crystal & symmetry & functional & result \\
\hline
tantalum(IV) oxide & P$\bar{3}$m1 & rVV10 & density of states within about 0.2 eV of the Fermi energy 0.747 states/eV per atom; average Fermi velocity 2.975 10⁵ m/s \\
Pb$_4$SnS$_5$ & C2/m & PBEsol & volume 25.3 Å³/atom \\
In4NPAs2 & P-42m & LDA & density of states within about 0.2 eV of the Fermi energy 0.102 states/eV per atom; shear modulus (VRH average) 28.97 GPa; E$_{Hill}$ 77.02 GPa; elastic stiffness constant C$_{11}$ 102.3 GPa; elastic stiffness constant C$_{12}$ 61.93 GPa; elastic stiffness constant C$_{13}$ 61.62 GPa \\
TiAg$_2$Au & Fmmm & PBEsol+DMFT & max. long-lived d moment (PM state) 0.934 μB; largest instantaneous d-shell magnetic moment 1.835 μB; m*/m$_{band}$ 1.846 \\